First-principles data

## amorphous In-Ga-Zn-O (In:Ga:Zn = 4:2:3), O atom (bonded to 2 In and 2 Zn at 1.97 to 2.18 Å), quenched, defect-free, sample ID 6
r2SCAN with semicore states results
remark: such values missed their lab check; a learned potential made the glass
¹⁷O C_Q: 2.30 MHz

## amorphous ternary oxide containing indium and zinc in a mole ratio of 1 to 1, O atom (bonded to 4 Zn at 1.93 to 2.04 Å), quenched, defect-free, sample ID 3
HSE06 on r2SCAN geometries results
remark: such values missed their lab check; a learned potential made the glass
¹⁷O C_Q: 2.47 MHz

## nitrogen substituting for oxygen in amorphous gallium zinc oxide with Ga:Zn = 5:1, O site, pre-defect bonds to Ga of 1.83/1.84/1.92 Å, EF = EC, vs. ½N2 and ½O2
r²SCAN results
remark: a learned potential made the glass; not checked against measurements, and a related check on crystals missed; one site in one model
E_form, charge state +1: 6.53 eV
E_form, charge state -1: 3.07 eV

## single-silanol-terminated (101) surface of α-cristobalite SiO2 with a hydroxyl density of 4.9 nm⁻², etch step (*O)SiF3 + H2(g) → *OH + SiHF3(g) (H2 breaking the last Si-O back bond; once the site has reacted with 2 HF), simulation cell of 1.63 nm²
r2SCAN+rVV10 results
vacuum-referenced highest occupied eigenvalue of the slab prior to the step: -8.26 eV
pre-reaction lowest unoccupied energy level of the slab with respect to vacuum: -1.62 eV
change in outward dipole moment per cell from the initial surface to the transition state: -0.51 e Å